Simulation summary

We ran hybrid DFT (HSE06) on rhombohedral TaBiBa2O6 (+3.6% shear, axes [1-100] and [0001]) and found that its CBM effective mass is 0.48 m_0.
When PtRhMo2 (space group Cmmm) is calculated with DFT (r2SCAN), the longest Pt–X distance (X = first-shell neighbor) is 2.783 Å.
We ran optB88-vdW on Zr3HfP4 (space group P-6m2) (remark: doubtful: it includes the strain energy of another functional's geometry) and found that its configurational energy (P3m1 ordering taken as zero) is -0.005 meV/atom.
We ran hybrid DFT (HSE06) on TaLaBa2O6 (space group P2_1/c) (+6.75% shear, axes [001] and [010]) and found that its calculated band gap Eg is 4.9 eV.
We ran DFT-LDA on CdBeSeTe (space group P-4m2) and found that its calculated lowest direct bandgap is 1.288 eV.
We ran DFT (r2SCAN) on AuIr5 (space group Cmmm) (+1% equibiaxial strain in (100)) and found that its density of states within about 0.2 eV of the Fermi energy is 1.274 states/eV per atom, its elastic strain energy is 4.477 meV/atom and its average in-plane normal stress (+ tensile, − compressive) is 4.796 GPa.
When Al2MnV (space group P4/mmm) (+1.5% equibiaxial strain in (001)) is calculated with PBEsol+DMFT, the largest paramagnetic-state d-shell local moment at long times is 2.237 μ_B and the largest instantaneous d-shell moment m_inst is 2.736 μ_B.
We ran HISS on Sr2PtAuGa12 (space group I4/mmm) (+2% biaxial strain in the (100) plane) and found that its calculated band gap Eg is 0.0 eV.
We ran DFT-LDA on AlIn3N2As2 (space group Pm) (remark: doubtful: it includes the strain energy of another functional's geometry) and found that its formation enthalpy is -0.2 eV per atom.
We ran PET-OMat-S (machine-learned potential) on Ga3In2P5 (space group Cm) and found that its lowest optical-branch frequency at the BZ center (negative for an imaginary mode) is 61.49 cm⁻¹.
When a free-standing 2D crystal of TaZrHfS6 (strained +2.4% along both in-plane axes) is calculated with DFT-LDA, the density of states within about 0.2 eV of the Fermi energy is 0.434 states/eV per atom.
We ran r2SCAN+rVV10 on Ge3Bi2Se3Te3 (space group R3m) and found that its volume per atom is 28 Å³ per atom.
We ran BEEF-vdW on Cr5VTa4 (space group P4/mmm) (remark: doubtful: it includes the strain energy of another functional's geometry) and found that its formation enthalpy is 0.0 eV per atom.
When Zn3Pb2SeTe4 (space group I4mm) is calculated with DFT (PBEsol), the density of states within about 0.2 eV of the Fermi energy is 0.292 states/eV per atom.
We ran DFT (r2SCAN) on HgBe3S4 (space group P-43m) and found that its volume per atom is 17 Å³ per atom.
When Al9NbTi2 (space group C2/m) is calculated with PET-MAD-S 1.6 (machine-learned potential) (remark: without LO-TO splitting), the highest-frequency Γ mode without LO–TO splitting is 349 cm⁻¹.